Calculations on melt-quenched amorphous (ZrO2)0.79(SiO2)0.21 with r²SCAN+rVV10 (remark: a learned potential made the glass; this method failed its lab check; its conductivities tend to be low) yield an Allen–Feldman (AF) thermal conductivity at T = 300 K of 0.947 W/mK and a thermal diffusivity coefficient at 300 K of 0.394 mm²/s.
Calculations on melt-quenched amorphous (Nb2O5)0.729(Ga2O3)0.14(TiO2)0.131 with r²SCAN+rVV10 (remark: a learned potential made the glass; the cells have voids; this method failed its lab check; its conductivities tend to be low) yield an Allen–Feldman (AF) thermal conductivity at T = 300 K of 0.773 W/mK and a thermal diffusivity coefficient at 300 K of 0.361 mm²/s.
With r²SCAN+rVV10, we obtain for melt-quenched amorphous Si13C43N15H29 (at.%, 1.940 g/cc) (remark: a learned potential made the glass; this method failed its lab check; its conductivities tend to be low) an Allen–Feldman (AF) thermal conductivity at T = 300 K of 0.823 W/mK and a thermal diffusivity coefficient at 300 K of 0.476 mm²/s.
With r²SCAN+rVV10, we obtain for melt-quenched amorphous 49.7TiO2·37.3SiO2·13Ta2O5 (remark: a learned potential made the glass; this method failed its lab check; its conductivities tend to be low) an Allen–Feldman (AF) thermal conductivity at T = 300 K of 0.775 W/mK and a thermal diffusivity coefficient at 300 K of 0.365 mm²/s.
With r²SCAN+rVV10, we obtain for amorphous Ga37In32Sn31 oxide (remark: a learned potential made the glass; this method failed its lab check; its conductivities tend to be low) an Allen–Feldman (AF) thermal conductivity at T = 300 K of 0.796 W/mK and a thermal diffusivity coefficient at 300 K of 0.319 mm²/s.
Calculations on melt-quenched amorphous Si0.64Zr0.17Ca0.1Al0.09O1.172N0.456 with r²SCAN+rVV10 (remark: a learned potential made the glass; this method failed its lab check; its conductivities tend to be low) yield an Allen–Feldman (AF) thermal conductivity at T = 300 K of 0.865 W/mK and a thermal diffusivity coefficient at 300 K of 0.437 mm²/s.
With r²SCAN+rVV10, we obtain for melt-quenched amorphous 45.5La2O3·29.9SiO2·20.9HfO2·3.7Ta2O5 (remark: a learned potential made the glass; this method failed its lab check; its conductivities tend to be low) an Allen–Feldman (AF) thermal conductivity at T = 300 K of 0.662 W/mK and a thermal diffusivity coefficient at 300 K of 0.309 mm²/s.
With r²SCAN+rVV10, we obtain for melt-quenched amorphous Hf0.57La0.43O1.127N0.438 (remark: a learned potential made the glass; this method failed its lab check; its conductivities tend to be low) an Allen–Feldman (AF) thermal conductivity at T = 300 K of 0.717 W/mK and a thermal diffusivity coefficient at 300 K of 0.326 mm²/s.
With r²SCAN+rVV10, we obtain for melt-quenched amorphous 40.6B2O3·55.1CaO·4.3Al2O3 (remark: a learned potential made the glass; this method failed its lab check; its conductivities tend to be low) an Allen–Feldman (AF) thermal conductivity at T = 300 K of 0.751 W/mK and a thermal diffusivity coefficient at 300 K of 0.344 mm²/s.
Calculations on melt-quenched amorphous 62SiO2·38BaO with r²SCAN+rVV10 (remark: a learned potential made the glass; this method failed its lab check; its conductivities tend to be low) yield an Allen–Feldman (AF) thermal conductivity at T = 300 K of 0.522 W/mK and a thermal diffusivity coefficient at 300 K of 0.293 mm²/s.
With r²SCAN+rVV10, we obtain for amorphous Sb16Te57S27 (remark: a learned potential made the glass; this method failed its lab check; its conductivities tend to be low) an Allen–Feldman (AF) thermal conductivity at T = 300 K of 0.140 W/mK and a thermal diffusivity coefficient at 300 K of 0.116 mm²/s.
Calculations on amorphous Sb32Te50Se18 with r²SCAN+rVV10 (remark: a learned potential made the glass; this method failed its lab check; its conductivities tend to be low) yield an Allen–Feldman (AF) thermal conductivity at T = 300 K of 0.160 W/mK and a thermal diffusivity coefficient at 300 K of 0.135 mm²/s.
Calculations on melt-quenched amorphous 65.5ZnO·17Ga2O3·17.5ZrO2 with r²SCAN+rVV10 (remark: a learned potential made the glass; this method failed its lab check; its conductivities tend to be low) yield an Allen–Feldman (AF) thermal conductivity at T = 300 K of 0.865 W/mK and a thermal diffusivity coefficient at 300 K of 0.325 mm²/s.
Calculations on melt-quenched amorphous Al0.38Y0.32Si0.3O1.348N0.201 with r²SCAN+rVV10 (remark: a learned potential made the glass; this method failed its lab check; its conductivities tend to be low) yield an Allen–Feldman (AF) thermal conductivity at T = 300 K of 0.920 W/mK and a thermal diffusivity coefficient at 300 K of 0.419 mm²/s.
With r²SCAN+rVV10, we obtain for melt-quenched amorphous 74ZnO·26SiO2 (remark: a learned potential made the glass; this method failed its lab check; its conductivities tend to be low) an Allen–Feldman (AF) thermal conductivity at T = 300 K of 0.656 W/mK and a thermal diffusivity coefficient at 300 K of 0.269 mm²/s.
With r²SCAN+rVV10, we obtain for amorphous Si56Al44 oxynitride with 9% N (remark: a learned potential made the glass; this method failed its lab check; its conductivities tend to be low) an Allen–Feldman (AF) thermal conductivity at T = 300 K of 1.05 W/mK and a thermal diffusivity coefficient at 300 K of 0.525 mm²/s.
Calculations on melt-quenched amorphous 69.5SiO2·19.8Al2O3·10.8TiO2 with r²SCAN+rVV10 (remark: a learned potential made the glass; this method failed its lab check; its conductivities tend to be low) yield an Allen–Feldman (AF) thermal conductivity at T = 300 K of 0.926 W/mK and a thermal diffusivity coefficient at 300 K of 0.496 mm²/s.
With r²SCAN+rVV10, we obtain for melt-quenched amorphous Zr0.54Hf0.38Ba0.08O0.768N0.768 (remark: a learned potential made the glass; this method failed its lab check; its conductivities tend to be low) an Allen–Feldman (AF) thermal conductivity at T = 300 K of 0.800 W/mK and a thermal diffusivity coefficient at 300 K of 0.347 mm²/s.
With r²SCAN+rVV10, we obtain for amorphous Si84Al16 oxide (remark: a learned potential made the glass; this method failed its lab check; its conductivities tend to be low) an Allen–Feldman (AF) thermal conductivity at T = 300 K of 0.938 W/mK and a thermal diffusivity coefficient at 300 K of 0.546 mm²/s.
Calculations on melt-quenched amorphous Hf0.5Si0.5O0.8N0.8 with r²SCAN+rVV10 (remark: a learned potential made the glass; this method failed its lab check; its conductivities tend to be low) yield an Allen–Feldman (AF) thermal conductivity at T = 300 K of 0.692 W/mK and a thermal diffusivity coefficient at 300 K of 0.309 mm²/s.
Calculations on melt-quenched amorphous Si0.56Ca0.44O1.174N0.258 with r²SCAN+rVV10 (remark: a learned potential made the glass; this method failed its lab check; its conductivities tend to be low) yield an Allen–Feldman (AF) thermal conductivity at T = 300 K of 0.866 W/mK and a thermal diffusivity coefficient at 300 K of 0.420 mm²/s.
Calculations on melt-quenched amorphous Al0.8Sc0.2O0.83N0.447 with r²SCAN+rVV10 (remark: a learned potential made the glass; this method failed its lab check; its conductivities tend to be low) yield an Allen–Feldman (AF) thermal conductivity at T = 300 K of 1.43 W/mK and a thermal diffusivity coefficient at 300 K of 0.593 mm²/s.
With r²SCAN+rVV10, we obtain for melt-quenched amorphous Hf0.4La0.36Zr0.24O1.213N0.404 (remark: a learned potential made the glass; this method failed its lab check; its conductivities tend to be low) an Allen–Feldman (AF) thermal conductivity at T = 300 K of 0.745 W/mK and a thermal diffusivity coefficient at 300 K of 0.333 mm²/s.
Calculations on amorphous Sb21S61Te18 with r²SCAN+rVV10 (remark: a learned potential made the glass; this method failed its lab check; its conductivities tend to be low) yield an Allen–Feldman (AF) thermal conductivity at T = 300 K of 0.171 W/mK and a thermal diffusivity coefficient at 300 K of 0.127 mm²/s.
With r²SCAN+rVV10, we obtain for melt-quenched amorphous 57.1SiO2·14.3Al2O3·28.6TiO2 (remark: a learned potential made the glass; this method failed its lab check; its conductivities tend to be low) an Allen–Feldman (AF) thermal conductivity at T = 300 K of 0.918 W/mK and a thermal diffusivity coefficient at 300 K of 0.477 mm²/s.
Calculations on melt-quenched amorphous 28.1Ta2O5·43.8ZrO2·15.6Y2O3·12.5Sc2O3 with r²SCAN+rVV10 (remark: a learned potential made the glass; this method failed its lab check; its conductivities tend to be low) yield an Allen–Feldman (AF) thermal conductivity at T = 300 K of 0.879 W/mK and a thermal diffusivity coefficient at 300 K of 0.361 mm²/s.
With r²SCAN+rVV10, we obtain for melt-quenched amorphous 38.9Al2O3·61.1SiO2 (remark: a learned potential made the glass; this method failed its lab check; its conductivities tend to be low) an Allen–Feldman (AF) thermal conductivity at T = 300 K of 1.09 W/mK and a thermal diffusivity coefficient at 300 K of 0.526 mm²/s.
With r²SCAN+rVV10, we obtain for melt-quenched amorphous 81.7TiO2·18.3Bi2O3 (remark: a learned potential made the glass; this method failed its lab check; its conductivities tend to be low) an Allen–Feldman (AF) thermal conductivity at T = 300 K of 0.888 W/mK and a thermal diffusivity coefficient at 300 K of 0.363 mm²/s.
Calculations on amorphous Ga50Zn27In23 oxide with r²SCAN+rVV10 (remark: a learned potential made the glass; this method failed its lab check; its conductivities tend to be low) yield an Allen–Feldman (AF) thermal conductivity at T = 300 K of 0.803 W/mK and a thermal diffusivity coefficient at 300 K of 0.309 mm²/s.
With r²SCAN+rVV10, we obtain for amorphous Hf32La30Si22Al16 oxide (remark: a learned potential made the glass; this method failed its lab check; its conductivities tend to be low) an Allen–Feldman (AF) thermal conductivity at T = 300 K of 0.679 W/mK and a thermal diffusivity coefficient at 300 K of 0.309 mm²/s.
Calculations on melt-quenched amorphous 59.6SiO2·34CaO·6.4Al2O3 with r²SCAN+rVV10 (remark: a learned potential made the glass; this method failed its lab check; its conductivities tend to be low) yield an Allen–Feldman (AF) thermal conductivity at T = 300 K of 0.839 W/mK and a thermal diffusivity coefficient at 300 K of 0.427 mm²/s.
With r²SCAN+rVV10, we obtain for melt-quenched amorphous Ge44Sb24Se32 (remark: a learned potential made the glass; this method failed its lab check; its conductivities tend to be low) an Allen–Feldman (AF) thermal conductivity at T = 300 K of 0.192 W/mK and a thermal diffusivity coefficient at 300 K of 0.133 mm²/s.